Calculated properties

crystal	system	functional	remark	reaction enthalpy ΔH at T = 298 K [eV]
reaction Rh(C2H4)2Cp(g) + Al(CH3)3(g) + 20/17 H2(g) → RhAl(s) + 19/17 CpH(g) + 2 C2H4(g) + 41/17 CH4(g)	-	CCSD(T) with measured sublimation enthalpies and rev-vdW-DF2's formation energy of the solid	-	-3.06
reaction CoCp(CO)2(g) + SiHCl3(g) + 3/2 H2(g) → CoSi(s) + CpH(g) + 2 CO(g) + 3 HCl(g)	-	ωB97M(2) with measured sublimation enthalpies and rev-vdW-DF2's formation energy of the solid	the same calculation in ωB97M-V missed its lab check	3.97
reaction 1/2 [CoCl2]2(g) + 2 AlI3(g) → Co(s) + 2 AlClI2(g) + I2(g)	-	ωB97M-V with measured sublimation enthalpies	this method missed its lab check	-0.31
reaction Mo(N(CH3)2)4(g) + 3 (CH3)3CNH2(g) → Mo(s) + 3 CH3C(CH2)CH3(g) + HN(CH3)2(g) + 6 HCN(g) + 10 H2(g)	-	ωB97M(2) with measured sublimation enthalpies	the same calculation in ωB97M-V missed its lab check	10.62
reaction Pt(CH3)2(cod)(g) + 2 SiH2Cl2(g) → PtSi(s) + CH2CHCCH(g) + SiCl2(g) + 2 C2H2(g) + 3 H2(g) + 2 CH3(g) + 2 HCl(g)	cod: 1,5-cyclooctadiene	ωB97M-V with measured sublimation enthalpies and rev-vdW-DF2's formation energy of the solid	this method missed its lab check	11.00
reaction TiF4(g) + 5/2 [AlI3]2(g) + 13/2 H2(g) → Al3Ti(s) + 2 AlF2I(g) + 13 HI(g)	-	ωB97M(2) with measured sublimation enthalpies and rev-vdW-DF2's formation energy of the solid	the same calculation in ωB97M-V missed its lab check	13.56
the reaction TiI4(g) + 4 SiH3N(CH3)2(g) → TiSi2(s) + 4 CH3NCH2(g) + 2 SiI2(g) + 8 H2(g)	-	CCSD(T) with measured sublimation enthalpies and rev-vdW-DF2's formation energy of the solid	-	7.54
reaction Ru(dmbd)(CO)3(g) + 3 [Al(N(CH3)2)3]2(g) → RuAl6(s) + dmbd(g) + 9 HN(CH3)2(g) + 9 CH3NCH2(g) + 3 CO(g)	dmbd: 2,3-dimethylbutadiene	ωB97M(2) with measured sublimation enthalpies and rev-vdW-DF2's formation energy of the solid	the same calculation in ωB97M-V missed its lab check	21.90
the reaction NbF5(g) + 13/2 SiH3Cl(g) → NbSi2(s) + 5/4 SiF4(g) + 13/4 SiH2Cl2(g) + 13/2 H2(g)	-	ωB97M-V with measured sublimation enthalpies and rev-vdW-DF2's formation energy of the solid	this method missed its lab check	-5.11
reaction Rh(EtCp)(CO)2(g) + 16 H2O(g) → Rh(s) + 9 CO2(g) + 41/2 H2(g)	-	ωB97M-V with measured sublimation enthalpies	this method missed its lab check	5.68
the reaction Ni(acac)2(g) + 5 AlH(CH3)2(g) → NiAl3(s) + 2 AlH2(acac)(g) + 2/7 CH2CCHCCH(g) + 29/14 H2(g) + 60/7 CH3(g)	acac: acetylacetonate	ωB97M-V with measured sublimation enthalpies and rev-vdW-DF2's formation energy of the solid	this method missed its lab check	9.91
reaction Ru(dmpd)2(g) + 3 CH3CH2OH(g) → Ru(s) + 3 CH3CHO(g) + 7 C2H4(g)	dmpd: 2,4-dimethylpentadienyl	ωB97M-V with measured sublimation enthalpies	this method missed its lab check	4.12
reaction Sc(acac)3(g) + 6 AlH3(N(CH3)3)(g) → Al3Sc(s) + 3 AlH2(acac)(g) + 6 N(CH3)3(g) + 6 H2(g)	acac: acetylacetonate	ωB97M-V with measured sublimation enthalpies and rev-vdW-DF2's formation energy of the solid	this method missed its lab check	1.32
the reaction 2 TiI4(g) + SiCl4(g) + 4 H2(g) → TiSi(s) + TiCl4(g) + 8 HI(g)	-	ωB97M(2) with measured sublimation enthalpies and rev-vdW-DF2's formation energy of the solid	the same calculation in ωB97M-V missed its lab check	5.61
reaction 3 MoOCl4(g) + SiCl4(g) + 11 H2(g) → Mo3Si(s) + 16 HCl(g) + 3 H2O(g)	-	CCSD(T) with measured sublimation enthalpies and rev-vdW-DF2's formation energy of the solid	-	-1.07
reaction Ir(CH2CHCH2)(CO)3(g) + 1/2 H2(g) → Ir(s) + CH3CHCH2(g) + 3 CO(g)	-	ωB97M(2) with measured sublimation enthalpies	the same calculation in ωB97M-V missed its lab check	1.40
reaction 2 Ni(acac)2(g) + SiCl4(g) + 4 H2(g) → Ni2Si(s) + 4 CH3C(O)CHCCH2(g) + 4 HCl(g) + 4 H2O(g)	acac: acetylacetonate	CCSD(T) with measured sublimation enthalpies and rev-vdW-DF2's formation energy of the solid	-	7.69
reaction of gaseous W(C6H6)2 with 4 SiH3Cl(g) to give solid WSi2, 2 SiCl2(g), 6 C2H2(g) and 6 H2(g)	-	ωB97M-V with measured sublimation enthalpies and rev-vdW-DF2's formation energy of the solid	this method missed its lab check	11.65
reaction 3 RhCp(CO)2(g) + 8 SiH3Cl(g) → Rh3Si4(s) + 3 CpH(g) + 4 SiCl2(g) + 6 CO(g) + 21/2 H2(g)	-	ωB97M(2) with measured sublimation enthalpies and rev-vdW-DF2's formation energy of the solid	the same calculation in ωB97M-V missed its lab check	3.29
the reaction Ru(acac)2(CO)2(g) + 1/2 Si2H6(g) → RuSi(s) + 2 CH3CHO(g) + 2 C2H4(g) + 4 CO(g) + 1/2 H2(g)	acac: acetylacetonate	ωB97M-V with measured sublimation enthalpies and rev-vdW-DF2's formation energy of the solid	this method missed its lab check	2.70
the reaction 2 Rh(acac)3(g) + 9 Al(N(CH3)2)3(g) + 15/2 H2(g) → Rh2Al9(s) + 6 CH3CHCH2(g) + 27 CH3NCH2(g) + 6 C2H4(g) + 12 H2O(g)	acac: acetylacetonate	ωB97M(2) with measured sublimation enthalpies and rev-vdW-DF2's formation energy of the solid	the same calculation in ωB97M-V missed its lab check	29.80
reaction TiF4(g) + 5/2 [AlI3]2(g) + 7/2 H2(g) → TiAl(s) + 4 AlFI2(g) + 7 HI(g)	-	CCSD(T) with measured sublimation enthalpies and rev-vdW-DF2's formation energy of the solid	-	8.39
reaction 5 Nb(CH3O)5(g) + 3 SiHCl3(g) → Nb5Si3(s) + 25 CO(g) + 69/2 H2(g) + 9 HCl(g)	-	ωB97M-V with measured sublimation enthalpies and rev-vdW-DF2's formation energy of the solid	this method missed its lab check	39.71
reaction Ta(CH3O)5(g) + 2 SiH2I2(g) → TaSi2(s) + 5 CO(g) + 15/2 H2(g) + 4 HI(g)	-	ωB97M(2) with measured sublimation enthalpies and rev-vdW-DF2's formation energy of the solid	the same calculation in ωB97M-V missed its lab check	9.80
reaction Co(tmeda)Cl2(g) + 2 SiH3N(CH3)2(g) → CoSi2(s) + tmeda(g) + 2 HN(CH3)2(g) + H2(g) + 2 HCl(g)	tmeda: tetramethylethylenediamine	ωB97M(2) with measured sublimation enthalpies and rev-vdW-DF2's formation energy of the solid	the same calculation in ωB97M-V missed its lab check	0.45
reaction 3 Ir(CH2CHCH2)(CO)3(g) + 5/2 Si2H6(g) → Ir3Si5(s) + 3 CH3CHCH2(g) + 9 CO(g) + 6 H2(g)	-	CCSD(T) with measured sublimation enthalpies and rev-vdW-DF2's formation energy of the solid	-	-4.38
reaction of gaseous Ni(PF3)4 with 2 SiH3CH3(g) to give solid NiSi2, 4 PF3(g), 2 H2(g) and 2 CH4(g)	-	ωB97M(2) with measured sublimation enthalpies and rev-vdW-DF2's formation energy of the solid	the same calculation in ωB97M-V missed its lab check	1.93